Be2BO2N (space group P3m1)
functional: DFT (PBE)
average volume per atom: 6.6 Å3/atom

TaWSe4 (space group Pm)
functional: r2SCAN+rVV10
average volume per atom: 21.3 Å3/atom

BiPdAc (space group F-43m)
functional: r2SCAN meta-GGA
average volume per atom: 30.0 Å3/atom

Ba2AuP (space group I41/amd)
functional: r2SCAN meta-GGA
average volume per atom: 36.8 Å3/atom